First-principles data

According to DFT-PBEsol, the (010) facet of W₃MoSi₈ (tungsten molybdenum silicide) (Cmmm) (7.8 Å thick film) has a D(E) averaged from about 0.2 eV below to about 0.2 eV above EF of 0.658 states/eV per atom.
At the PET-OMAD-S (machine-learned potential) level, neutral V(As) (next to 3 Al and 1 Ga) in Ga₃AlN₂As₂ (P3m1) (32-atom cell, μi = μi(pure element)) shows a formation energy E_f of 1.4 eV.
According to PBEsol+D3, a 2D sheet of Sn₄S₄Te₃Se (P3m1) (1-layer slab) has an energy of cleavage of 0.5 J m-2.
According to rev-vdW-DF2, the (010) facet of Sc₃In₂N₅ (scandium indium nitride) (Immm) (9.1 Å thick film) has a theoretical lowest direct band-gap energy E_dir of 1.272 eV.
At the DFT-PBEsol level, the (001) facet of Hf₂Au intermetallic (I4/mmm) (5.8 Å thick film) shows a theoretical band gap of 0.0 eV.
At the PET-OMAD-S (machine-learned potential) level, the (100) surface of γ-TiCu (P4/nmm) (6.2 Å film) shows a surface energy of 2.3 J m-2.
At the PET-OMAD-S (machine-learned potential) level, neutral V(Pb) (next to 3 S and 3 Se) in Pb₂SnS₂Se (P3m1) (24-atom cell, μi = μi(pure element)) shows a formation energy E_f of 1.2 eV.
According to DFT (r2SCAN), Hf(Ba) in BaCuZnAs₂ (barium copper zinc arsenide) (I4̄m2) (1 in every 5 substituted) has a D(E) averaged from about 0.4 eV below to about 0.4 eV above EF of 0.294 states/eV per atom.
At the SevenNet-l3i5 (machine-learned potential) level, a wurtzite CdSe(101̄0) slab (P6₃mc) (7.4 Å thick film) shows a surface energy of 0.2 J m-2.
As measured, GaSb (F-43m) has a work function of 4 eV (single crystal, (100) face, p-type). At the DFT-PBEsol level, the (100) facet of GaSb (gallium antimonide) (I4̄m2) (10.9 Å thick film) shows a vacuum work function of 4.4 eV.
At the DFT-PBEsol level, a neutral H interstitial in hcp Pd (P63/mmc) (36-atom cell) (remark: doubtful) shows a D(E) averaged from about 0.4 eV below to about 0.4 eV above EF of 1.618 states/eV per atom.
Measurements on SnO2 (P42/mnm) find a formation enthalpy of -2.006 eV/atom (tetragonal, 298 K). According to DFT-PBE, rutile SnO₂ (P4₂/mnm) has a heat of formation of -1.6 eV atom⁻¹.
At the DFT (r2SCAN) level, Mg₂Cd₂SnSiO₈ (Imm2) shows a heat of formation of -2.2 eV atom⁻¹.
At the PBE+D3(BJ) level, a 2D sheet of W₂MoS₆ (tungsten molybdenum sulfide) (Cm) (1-layer slab) shows an energy of cleavage of 0.5 J m-2.
According to WC, neutral V(C) in Ti₂CN (P4/mmm) (32-atom supercell) has a D(E) averaged from about 0.4 eV below to about 0.4 eV above EF of 0.314 states/eV per atom.
At the DFT-PBE level, Ti substituting for Na in NaAg2 (Fd-3m) (1 in 8) shows a D(E) averaged from about 0.4 eV below to about 0.4 eV above EF of 0.507 states/eV per atom.